| compound | symmetry | case | theory | remark | result |
|---|---|---|---|---|---|
| gaseous ZrCl4(NH3) | - | name: amminetetrachlorozirconium | ωB97X-D3(BJ) | - | length of the shortest bond between central Zr and ligand Cl 2.338 Å; longest centre–ligand distance r_max(Zr–Cl) 2.350 Å; Zr–N separation 2.412 Å; narrowest Cl–Zr–Cl angle 99 °; widest angle at zirconium between two Zr–Cl bonds 118 °; smallest Cl–Zr–N bond angle 81 ° |
| surface decomposition of CH3NCH2* to CH3NCH* + H* on the Al termination of θ-CuAl2(001) | - | - | harmonic transition-state theory on r2SCAN+rVV10//rev-vdW-DF2 | the same calculation in rev-vdW-DF2 missed its lab check on barriers | base-10 logarithm of the forward reaction rate constant in s⁻¹ at 200 °C 0.8; base-10 logarithm of the forward reaction rate constant in s⁻¹ at 300 °C 3.1; base-10 logarithm of the forward reaction rate constant in s⁻¹ at 400 °C 4.7; log₁₀(k_−1/s⁻¹), reverse step, per site with θ = 1 for each reacting adsorbate, T = 300 °C 9.2; common logarithm of the reaction probability per molecule striking the surface from the gas at 300 °C 0.0 |
| bare Ir(111) | - | In atom (in C2H6In; bonded to 2 C, and to 3 Ir of the surface) of the adsorbed product of the step InMe3 → InMe2* + Me*, coverage 0.98 per nm² | r2SCAN+rVV10 | the product may have lower forms | interatomic distance between bonded In and C atoms 2.18 Å; shortest In–Ir bond length to the surface 2.81 Å; longest In–Ir(surf) bond length 2.90 Å; height h above the top non-H atom of the adsorbate-free slab 2.4 Å |
| hydroxylated monoclinic HfO2(001), with 7.6 bridging OH per nm² | - | reaction O-H* + InMe3 → O-InMe2* + CH4 (first ligand exchange), 1.06 nm² supercell | transition-state theory on RPBE//r2SCAN+rVV10 | r2SCAN+rVV10 missed its lab check on barriers | log_10 r for barrier crossing from the gas phase (r in s⁻¹ per unoccupied site, p = 1 Torr, T = 300 °C) -6.6; log_10 r for barrier crossing from the gas phase (r in s⁻¹ per unoccupied site, p = 1 Torr, T = 400 °C) -5.6 |
| diamond cubic Si | - | Au_Si–Al_Si, charge -1, spin 1/2, about Cs symmetry, nucleus: Si with 4 Si at 2.36 Å, 3.82 Å from the atom with the most spin, mean of 2 alike | DD-PBE0 on HSE06 geometries | - | net unpaired spin inside the atomic Voronoi polyhedron 0.031 electrons |
| amorphous MoO3, OH coverage 4.1 nm⁻² (native MoOx model) | - | reaction O-H* + Ru(tmm)(CO)3 → O-Ru(CO)3(tmm·H)* (Ru(tmm)(CO)3 = tricarbonyl(trimethylenemethane)ruthenium) at a full inhibitor layer of (dimethylamino)trimethylsilane (bound by SiMe3(NMe2) + H* → SiC3H9* + C2H7N; 2.7 per nm²), 1.46 nm² supercell | optB88-vdW//r2SCAN+rVV10 | not checked against measurements; a surface atom is drawn up, over an unknown barrier; one patch of a glass that a learned potential made | E(adsorbed products) − E(separated reactants) -0.23 eV |
| gas-phase ion-pair formation e⁻ + Mo(NtBu)2(NH2) → Mo(NtBu)2⁺ + NH2⁻ + e⁻ | - | - | ωB97M-V//ωB97X-D3(BJ) | not checked against measurements | thermochemical reaction threshold ΔE(0 K) 9.66 eV |
| chd adsorbed on N/Ti-terminated TiN(100) | - | chd: 1,3-cyclohexadiene | rev-vdW-DF2 | this method missed its lab check on binding energies | harmonic ΔG_ads at 200 °C, 10 Pa 0.47 eV; harmonic ΔG_ads at 300 °C, 10 Pa 0.72 eV; harmonic ΔG_ads at 400 °C, 10 Pa 0.97 eV |
| fourth transition state in the aqueous cleavage of the Si-H bond of Si(SiH3)(NH2)(OH)-H (a cluster model of silicon with nitrogen) by F⁻ | - | 3 further explicit waters, etchant at 1 mol/L, associative path; at this point: Si-H breaks | ωB97M-V/SMD//B3LYP-D4 | - | Wiberg bond index of the Si–H bond to the leaving group 0.20; q_IAO(central Si) 1.47 e; IAO atomic charge on the departing H atom -0.44 e |
| gas-phase dissociative ionization e⁻ + Sn(NEtMe)3 → Sn(NEtMe)2 + NEtMe⁺ (rearranged) + 2 e⁻ | - | - | r2SCAN-D4//ωB97X-D3(BJ) | not checked against measurements | thermochemical reaction threshold ΔE(0 K) 6.13 eV |
| hexagonal Ru | P63/mmc | beryllium on a ruthenium site at an I2-type (0001) stacking fault | PBEsol on r2SCAN geometries | not checked against measurements | segregation energy at the site closest to the fault plane (negative = bound) -0.216 eV |
| otherwise Cl-terminated Si(001)-(2×1) | - | reaction H* + H* → H2(g) (recombinative desorption) at the two atoms of one dimer (Si-H and Ge-H), 2.36 nm² surface cell | HSE06-D3(BJ)//r2SCAN+rVV10 | r2SCAN+rVV10 missed its lab check on barriers; a higher saddle may lie on the way; other bonds change too; the surface rearranged as it relaxed | forward activation energy 2.25 eV; reverse barrier from the adsorbed products 0.53 eV |